DFT results

Calculations on Sr7Co16PdO32 (Pm, No. 6) with r2SCAN+U yield a calculated density of 5.86 g/cm3 and a signed distance to the hull of all other phases (positive above) of 96 meV per atom.

Calculations on Ca3Pb4Se7 (R3, No. 146) with derived from a search for surface states (r2SCAN+rVV10) yield a surface band gap as a percentage of the bulk gap at the semi-local level of 100 %.

Calculations on Ca2Si (Fm-3m) with DFT-r2SCAN yield a theoretical E_g of 0.78 eV. In the lab, Ca2Si (Pnma) shows a band gap of 0.9 eV (298 K).

With DFT-r2SCAN, we obtain for CsTi15O6N12 (P-31m, No. 162) a formation energy of -2.28 eV per atom.